{"formula": "trigonal MgI2(0001) on orthorhombic Ag2BaSnS4(100)", "xc": "r2SCAN+rVV10", "work of separation [J/m²]": 0.181, "shortest distance across [Å]": 3.74, "interface dipole [eV]": -0.263}
{"formula": "cubic SrF2(110) on orthorhombic Sr2Nb2O7(010)", "xc": "r2SCAN+rVV10", "work of separation [J/m²]": 1.31, "shortest distance across [Å]": 2.49, "interface dipole [eV]": -1.59}
{"formula": "Ti3Ta5C4", "sg": "R3m", "xc": "r2SCAN", "work of adhesion to sapphire(0001) by r2SCAN [J/m²]": 1.09, "wetting ratio with sapphire(0001) by r2SCAN": 0.25}
{"formula": "Ti3TaN", "sg": "Pm-3m", "xc": "r2SCAN", "magnetic moment [μB/atom]": 0.00}
{"formula": "orthorhombic YGe3(010) contact to rock-salt LiF(100)", "xc": "r2SCAN+rVV10 with HSE06 band edges", "remark": "this method failed a lab check: a barrier's change between two metals on one substrate", "electron barrier [eV]": 3.23, "hole barrier [eV]": 8.62}
{"formula": "La(111) on a Ti-terminated Ti2AlC(0001) substrate", "xc": "r2SCAN+rVV10", "work of separation [J/m²]": 2.82, "work of adhesion (at most twice the metal's surface energy) [J/m²]": 1.70, "contact angle [degrees]": 0, "spacing [Å]": 2.92}
{"formula": "α-Pt2Si(101) contact to cubic ZnS(110)", "xc": "r2SCAN+rVV10 with HSE06 band edges", "remark": "this method failed a lab check: a barrier's change between two metals on one substrate", "electron barrier [eV]": 1.80, "hole barrier [eV]": 1.60}
{"formula": "La contact to Ge(100)", "xc": "r2SCAN", "interface energy [J/m²]": -3.05}
{"formula": "ZnSe/ZnxMg1−xSe (x = 0.875) heterostructure on GaAs(001)", "xc": "HSE06 + spin-orbit coupling", "electron barrier from the first layer into the second [eV]": 0.00416, "hole barrier from the first layer into the second [eV]": 0.0960, "calculated first layer's gap [eV]": 2.32, "calculated second layer's gap [eV]": 2.42}
{"formula": "body-centered tetragonal In(101) on trigonal InSiTe3(0001)", "xc": "r2SCAN+rVV10", "shortest distance across [Å]": 3.21, "interface dipole [eV]": -0.789}
{"formula": "hexagonal Hf6CoSb2", "sg": "P-62m", "case": "(21-30) surface, NM calculation", "xc": "r2SCAN", "surface energy [J/m2]": 1.75}
{"formula": "Fm-3m Co2MnGe(110) on P42/mnm IrO2(100)", "xc": "r2SCAN+rVV10", "work of separation [J/m²]": 3.28, "shortest distance across [Å]": 1.83, "contact potential [eV]": -1.50}
{"formula": "monoclinic MoO2(010) on cubic SrTe(100)", "xc": "r2SCAN+rVV10", "shortest distance across [Å]": 2.46, "interface dipole [eV]": 1.93}
{"formula": "cubic NaF(100)/orthorhombic AlInN2(010) [wurtzite (10-10)] interface", "xc": "r2SCAN+rVV10 with HSE06 band edges", "valence offset (film less substrate) [eV]": -4.21, "conduction offset (film less substrate) [eV]": 2.11}
{"formula": "anti-ThCr2Si2-type La2BiO2(101) contact to cubic GaP(110), fit 2", "xc": "r2SCAN+rVV10 with HSE06 band edges", "remark": "this method failed a lab check: a barrier's change between two metals on one substrate", "electron barrier [eV]": 0.735, "hole barrier [eV]": 1.48}
{"formula": "R-3m Sb(0001) on P-3m1 MgI2(0001)", "xc": "r2SCAN+rVV10", "shortest distance across [Å]": 4.17, "interface dipole [eV]": 0.290}
{"formula": "bcc W(100) contact to cubic BAs(100), fit 3", "xc": "r2SCAN+rVV10 with HSE06 band edges", "remark": "this method failed a lab check: a barrier's change between two metals on one substrate", "electron barrier [eV]": 1.25, "hole barrier [eV]": 0.500}
{"formula": "Fm-3m Cu(111) on R-3m ScAlCO(10-11)", "xc": "r2SCAN+rVV10", "shortest distance across [Å]": 1.99, "interface dipole [eV]": 2.05}
{"formula": "TiAl contact to BeTe(110)", "xc": "r2SCAN", "interface energy [J/m²]": 0.460}
{"formula": "tetragonal ZnF2(110) on cubic CaTe(100)", "xc": "r2SCAN+rVV10", "work of separation [J/m²]": 0.808, "shortest distance across [Å]": 2.05, "interface dipole [eV]": 1.39}
{"formula": "tetragonal CaCu2O4", "sg": "I41/a", "xc": "PBEsol", "bulk modulus [GPa]": 127}
{"formula": "orthorhombic Mo2C(010) contact to monoclinic La2Si2O7(001)", "xc": "r2SCAN+rVV10 with HSE06 band edges", "remark": "this method failed a lab check: a barrier's change between two metals on one substrate", "electron barrier [eV]": 2.96, "hole barrier [eV]": 3.99}
{"formula": "PdCoO2 contact to In2AsP(001)", "xc": "r2SCAN", "interface energy [J/m²]": -1.72}
{"formula": "Fm-3m Al(111) on P-3m1 MgO2H2(0001)", "xc": "r2SCAN+rVV10", "remark": "this method failed a lab check: work of separation", "work of separation [J/m²]": 0.300}